| formula | theory | remark | reaction enthalpy at 298 K [eV] |
|---|---|---|---|
| reaction Ru(CH3)Cp(CO)2(g) + 1/3 CH3OH(g) + 37/6 O2(g) → Ru(s) + 19/3 CO2(g) + 2 CO(g) + 14/3 H2(g) | CCSD(T) with measured sublimation enthalpies | - | -25.44 |
| reaction MoF6(g) + (CH3)2NNH2(g) → Mo(s) + 2 HCN(g) + 6 HF(g) | ωB97M-V with measured sublimation enthalpies | this method missed its lab check | 1.60 |
| reaction 1/2 [RhCl(PF3)2]2(g) + 1/2 H2O(g) → Rh(s) + 2 PF3(g) + 1/4 O2(g) + HCl(g) | CCSD(T) with measured sublimation enthalpies | - | 2.20 |